orthorhombic RhPtGe2 [Pmn21], (0 1 0) facet, thickness t = 11.1 Å / DFT (r2SCAN) / surface energy σ 2.03 J/m²
Fr2HgF6 [Fm-3m] / DFT (r2SCAN) (remark: doubtful: the average over energy may be far from the value at the Fermi level itself, and can even change the other way) / near-Fermi-level density of states (DOS, window half-width ≈ 0.4 eV) 0.616 states/eV per atom